First-principles data

Compound & Symmetry & Theory & Remark & Result \\
\hline
Ni$_2$AuCu$_3$ intermetallic & #123 & MACE-MPA-0 (machine-learned potential) & - & elastic tensor component C$_{11}$ 143.5 GPa; elastic tensor component C$_{12}$ 161.8 GPa; elastic tensor component C$_{13}$ 144.4 GPa; elastic tensor component C$_{33}$ 172.2 GPa; elastic tensor component C$_{44}$ 93.44 GPa \\
gold indium oxide (Au$_2$InO$_4$) & #88 & DFT (PBEsol) & doubtful: the cell is unstable against strain in DFT & elastic tensor component C$_{11}$ 182.7 GPa; elastic tensor component C$_{12}$ 169.1 GPa; elastic tensor component C$_{13}$ 95.54 GPa; elastic tensor component C$_{33}$ 180.7 GPa; elastic tensor component C$_{44}$ 10.21 GPa \\
HfScTa$_4$ intermetallic & #216 & PET-OMat-S (machine-learned potential) & - & elastic tensor component C$_{11}$ 90.12 GPa; elastic tensor component C$_{12}$ 135.0 GPa; elastic tensor component C$_{44}$ 15.04 GPa \\
lithium gold indium chloride (Li$_2$AuInCl$_6$) & #146 & MACE-MPA-0 (machine-learned potential) & - & elastic tensor component C$_{11}$ 38.86 GPa; elastic tensor component C$_{12}$ 21.21 GPa; elastic tensor component C$_{13}$ 4.18 GPa; elastic tensor component C$_{33}$ 11.51 GPa; elastic tensor component C$_{44}$ 0.30 GPa \\
Ba$_3$P$_2$O$_2$Se$_6$ & #164 & MACE-MPA-0+D3(BJ) (machine-learned potential) & - & elastic tensor component C$_{11}$ 32.66 GPa; elastic tensor component C$_{12}$ 37.53 GPa; elastic tensor component C$_{13}$ 24.04 GPa; elastic tensor component C$_{33}$ 76.53 GPa; elastic tensor component C$_{44}$ 13.99 GPa \\
ZnPt intermetallic & #221 & PET-OMAD-S (machine-learned potential) & doubtful: the cell is unstable against strain in DFT & elastic tensor component C$_{11}$ 136.2 GPa; elastic tensor component C$_{12}$ 202.5 GPa; elastic tensor component C$_{44}$ 90.41 GPa \\
La$_2$SrIn intermetallic & #123 & HSE06 hybrid DFT & doubtful: the cell is unstable against strain in DFT & elastic tensor component C$_{11}$ 2.15 GPa; elastic tensor component C$_{12}$ 68.67 GPa; elastic tensor component C$_{13}$ 19.38 GPa; elastic tensor component C$_{33}$ 16.30 GPa; elastic tensor component C$_{44}$ 19.01 GPa \\
potassium indium fluoride (K$_2$InF$_5$) & #123 & HSE06 hybrid DFT & doubtful: the cell is unstable against strain in DFT & elastic tensor component C$_{11}$ 31.48 GPa; elastic tensor component C$_{12}$ 3.96 GPa; elastic tensor component C$_{13}$ 6.59 GPa; elastic tensor component C$_{33}$ 109.4 GPa; elastic tensor component C$_{44}$ -5.86 GPa \\
Pb2SnGeAs4 & I-4 & PET-MAD-S 1.6 (machine-learned potential) & doubtful: the cell is unstable against strain in DFT & elastic tensor component C$_{11}$ 84.94 GPa; elastic tensor component C$_{12}$ 52.43 GPa; elastic tensor component C$_{13}$ 33.51 GPa; elastic tensor component C$_{33}$ 24.77 GPa; elastic tensor component C$_{44}$ 12.24 GPa \\
ZnIn2PbCl6 & R3 & PET-MAD-S 1.6 (machine-learned potential) & - & elastic tensor component C$_{11}$ 31.16 GPa; elastic tensor component C$_{12}$ 41.58 GPa; elastic tensor component C$_{13}$ 19.37 GPa; elastic tensor component C$_{33}$ 14.34 GPa; elastic tensor component C$_{44}$ -6.88 GPa \\
sodium copper vanadium selenide (NaCu$_2$VSe$_4$) & #111 & PET-OMAD-S (machine-learned potential) & - & elastic tensor component C$_{11}$ 54.54 GPa; elastic tensor component C$_{12}$ 11.33 GPa; elastic tensor component C$_{13}$ 7.55 GPa; elastic tensor component C$_{33}$ 31.49 GPa; elastic tensor component C$_{44}$ -1.89 GPa \\
Cs$_3$TaSeTe$_3$ & #160 & PET-OMat-S (machine-learned potential) & - & elastic tensor component C$_{11}$ 13.11 GPa; elastic tensor component C$_{12}$ 6.80 GPa; elastic tensor component C$_{13}$ 7.33 GPa; elastic tensor component C$_{33}$ 17.13 GPa; elastic tensor component C$_{44}$ 4.59 GPa \\
gold beryllium arsenide (AuBeAs) & #186 & PET-MAD-S 1.6 (machine-learned potential) & - & elastic tensor component C$_{11}$ 128.7 GPa; elastic tensor component C$_{12}$ 163.2 GPa; elastic tensor component C$_{13}$ 50.95 GPa; elastic tensor component C$_{33}$ 92.12 GPa; elastic tensor component C$_{44}$ 24.50 GPa \\
NaIrF6 & R-3m & DFT (PBEsol) & doubtful: the cell is unstable against strain in DFT & elastic tensor component C$_{11}$ 0.34 GPa; elastic tensor component C$_{12}$ 46.85 GPa; elastic tensor component C$_{13}$ 15.98 GPa; elastic tensor component C$_{33}$ 35.64 GPa; elastic tensor component C$_{44}$ 0.72 GPa \\
YbIn2Sb2 & P-3m1 & DFT (PBEsol) & doubtful: the cell is unstable against strain in DFT & elastic tensor component C$_{11}$ 52.88 GPa; elastic tensor component C$_{12}$ 26.01 GPa; elastic tensor component C$_{13}$ 32.19 GPa; elastic tensor component C$_{33}$ 48.27 GPa; elastic tensor component C$_{44}$ -55.70 GPa \\
ScRhNiGa & F-43m & PET-OMat-S (machine-learned potential) & - & elastic tensor component C$_{11}$ 137.2 GPa; elastic tensor component C$_{12}$ 146.8 GPa; elastic tensor component C$_{44}$ 62.82 GPa \\
AgV$_2$Ga$_4$ intermetallic & #139 & DFT (PBEsol) & doubtful: the cell is unstable against strain in DFT & elastic tensor component C$_{11}$ 117.1 GPa; elastic tensor component C$_{12}$ 158.0 GPa; elastic tensor component C$_{13}$ 81.11 GPa; elastic tensor component C$_{33}$ 198.6 GPa; elastic tensor component C$_{44}$ 41.61 GPa \\
lanthanum scandium silicide (LaSc$_2$Si$_3$) & #123 & PET-OMat-S (machine-learned potential) & doubtful: the cell is unstable against strain in DFT & elastic tensor component C$_{11}$ 60.97 GPa; elastic tensor component C$_{12}$ 122.9 GPa; elastic tensor component C$_{13}$ 55.08 GPa; elastic tensor component C$_{33}$ 107.5 GPa; elastic tensor component C$_{44}$ 12.59 GPa \\
indium tungsten telluride (In$_3$WTe$_2$) & #139 & r2SCAN meta-GGA & doubtful: the cell is unstable against strain in DFT & elastic tensor component C$_{11}$ 68.10 GPa; elastic tensor component C$_{12}$ 92.00 GPa; elastic tensor component C$_{13}$ 9.88 GPa; elastic tensor component C$_{33}$ 24.36 GPa; elastic tensor component C$_{44}$ 9.64 GPa \\
lutetium gallium aluminum phosphide (LuGa$_4$AlP$_6$) & #156 & PET-OMat-S (machine-learned potential) & - & elastic tensor component C$_{11}$ 112.3 GPa; elastic tensor component C$_{12}$ 55.63 GPa; elastic tensor component C$_{13}$ 37.22 GPa; elastic tensor component C$_{33}$ 151.2 GPa; elastic tensor component C$_{44}$ -73.73 GPa \\
scheelite LuNbO$_4$ & - & DFT (PBEsol) & doubtful: the cell is unstable against strain in DFT & elastic tensor component C$_{11}$ 281.9 GPa; elastic tensor component C$_{12}$ 131.0 GPa; elastic tensor component C$_{13}$ 73.02 GPa; elastic tensor component C$_{33}$ 229.5 GPa; elastic tensor component C$_{44}$ 32.95 GPa \\
aluminum gallium germanide (AlGa$_2$Ge) & #123 & PET-OMAD-S (machine-learned potential) & - & elastic tensor component C$_{11}$ 81.80 GPa; elastic tensor component C$_{12}$ 62.68 GPa; elastic tensor component C$_{13}$ 50.63 GPa; elastic tensor component C$_{33}$ 75.44 GPa; elastic tensor component C$_{44}$ -1.13 GPa \\
barium gold indium oxide (Ba$_2$AuInO$_4$) & #123 & MACE-MPA-0 (machine-learned potential) & doubtful: the cell is unstable against strain in DFT & elastic tensor component C$_{11}$ 139.1 GPa; elastic tensor component C$_{12}$ 45.12 GPa; elastic tensor component C$_{13}$ 42.22 GPa; elastic tensor component C$_{33}$ 152.2 GPa; elastic tensor component C$_{44}$ -5.39 GPa \\
LaScO$_2$Te & #107 & DFT (PBEsol) & doubtful: the cell is unstable against strain in DFT & elastic tensor component C$_{11}$ 175.2 GPa; elastic tensor component C$_{12}$ 44.12 GPa; elastic tensor component C$_{13}$ 43.20 GPa; elastic tensor component C$_{33}$ 125.4 GPa; elastic tensor component C$_{44}$ -15.25 GPa \\
ZnAgIn intermetallic & #129 & PET-OMat-S (machine-learned potential) & - & elastic tensor component C$_{11}$ 49.67 GPa; elastic tensor component C$_{12}$ 65.22 GPa; elastic tensor component C$_{13}$ 39.37 GPa; elastic tensor component C$_{33}$ 133.8 GPa; elastic tensor component C$_{44}$ 24.35 GPa \\
ordered Na$_{0.5}$Li$_{0.5}$S & #187 & SevenNet-l3i5 (machine-learned potential) & - & elastic tensor component C$_{11}$ 38.99 GPa; elastic tensor component C$_{12}$ 36.44 GPa; elastic tensor component C$_{13}$ 1.19 GPa; elastic tensor component C$_{33}$ 101.9 GPa; elastic tensor component C$_{44}$ -6.10 GPa \\
LuSbO$_4$ & #88 & PET-OMat-S+D3(BJ) (machine-learned potential) & doubtful: the cell is unstable against strain in DFT & elastic tensor component C$_{11}$ 283.1 GPa; elastic tensor component C$_{12}$ 138.3 GPa; elastic tensor component C$_{13}$ 72.65 GPa; elastic tensor component C$_{33}$ 230.3 GPa; elastic tensor component C$_{44}$ 26.08 GPa \\
Pb$_2$SiO$_4$ & #139 & vdW-DF3-opt2 & doubtful: the cell is unstable against strain in DFT & elastic tensor component C$_{11}$ 185.1 GPa; elastic tensor component C$_{12}$ 102.9 GPa; elastic tensor component C$_{13}$ 62.90 GPa; elastic tensor component C$_{33}$ 112.9 GPa; elastic tensor component C$_{44}$ -3.83 GPa \\
BaTiS3 & R-3c & MACE-MPA-0 (machine-learned potential) & doubtful: the cell is unstable against strain in DFT & elastic tensor component C$_{11}$ 62.45 GPa; elastic tensor component C$_{12}$ 93.47 GPa; elastic tensor component C$_{13}$ 47.59 GPa; elastic tensor component C$_{33}$ 99.41 GPa; elastic tensor component C$_{44}$ 18.45 GPa \\
Sr$_2$PdZn intermetallic & #160 & PET-OMat-S (machine-learned potential) & - & elastic tensor component C$_{11}$ 49.80 GPa; elastic tensor component C$_{12}$ 22.05 GPa; elastic tensor component C$_{13}$ -0.31 GPa; elastic tensor component C$_{33}$ 1.08 GPa; elastic tensor component C$_{44}$ 0.05 GPa \\
PdO2 & Pa-3 & SevenNet-l3i5 (machine-learned potential) & doubtful: the cell is unstable against strain in DFT & elastic tensor component C$_{11}$ -77.86 GPa; elastic tensor component C$_{12}$ 240.5 GPa; elastic tensor component C$_{44}$ 25.30 GPa \\